Calculated properties

Within PBE, ordered Zr0.5Ti0.5H (space group #47) (+2% biaxial strain in the (010) plane, other dimensions held) is found to have a ⟨d_NN⟩ of 1.957 Å, a minimum first-shell distance around Ti of 1.922 Å and a maximum first-shell Ti–neighbour separation r_max of 1.922 Å.